Simulation summary

Zr3NbC4 [Cmmm], B_C (next to 2 Nb and 4 Zr), 12.5% B by mBEEF => density of states within about 0.4 eV of the Fermi level 0.187 states/eV per atom
Mg6ZnAl [P3m1] by hybrid DFT (HSE06) => density of states within about 0.4 eV of the Fermi level 0.342 states/eV per atom